Calculated properties

When mercury titanate (R3̄c) is calculated with r2SCAN, the energy offset between the first and second valence bands is 0.00 eV.

When CsRbMoS₄ (cesium rubidium molybdenum sulfide) (P2₁/m) is calculated with r2SCAN+rVV10, the energy offset between the first and second valence bands is 0.00 eV.

When RuAsTe (P21) is calculated with r2SCAN, the energy offset between the first and second valence bands is 0.17 eV.

When C₁₂H₂₀N₆O₂ (P1̄) is calculated with r2SCAN+rVV10, the energy offset between the first and second valence bands is 0.29 eV.